Simulation summary

Ta₂WSi₆, (001) slab, about 13 Å thick ({0001} on the underlying hexagonal axes), with Nb for the outermost Ta
functional: GGA-PBE
mean nearest-neighbour (NN) spacing: 2.554 Å
geometric thickness (center to center of the outermost atoms): 10.99 Å
minimum distance d_min from a substitution site to any atom in the rest of the slab: 2.528 Å

TiTa2Si6 (C222), (001) surface, 13.2 Å film
functional: GGA-PBE
mean nearest-neighbour (NN) spacing: 2.578 Å
film thickness (nucleus to nucleus): 11.09 Å
shortest interatomic distance d_min: 2.552 Å

In5GaN6 (P31m), (10-10) surface, 5.2 Å film
functional: r²SCAN
mean nearest-neighbour (NN) spacing: 2.035 Å
film thickness (nucleus to nucleus): 3.655 Å
shortest interatomic distance d_min: 1.966 Å

Sn₂SeTe (112̄0) (R3̄m), 8.7 Å film
functional: r²SCAN
mean nearest-neighbour (NN) spacing: 2.822 Å
film thickness (nucleus to nucleus): 6.710 Å
shortest interatomic distance d_min: 2.764 Å